Calculated properties

Crystal  Space group  Theory  ΔH_f [eV per atom]
ordered Mg0.25Cd0.75Se  P-43m  r2SCAN  -0.94
Sc2V3O8  C2/m  r2SCAN  -3.04
α-hafnium oxide phosphate  C2/m  r2SCAN+rVV10  -3.16
TiTa4W3  Pmmm  r2SCAN  -0.06
Sr24TiGe7O40  Imm2  r2SCANh  -2.83
ScAsTe  Pnma  rev-vdW-DF2  -1.03
Ca3Co4Ga4  I-43m  r2SCAN  -0.29
Mg2Ag5Sn  P4/mmm  r2SCAN+rVV10  -0.11
Ta2W  I4/mmm  r2SCAN  -0.08
Y2Ge3O9  P63/m  r2SCAN  -2.53
TiFeGe  P-62m  r2SCAN  -0.50
Ag16Hg7RhGe8O32  P1  r2SCAN  -0.78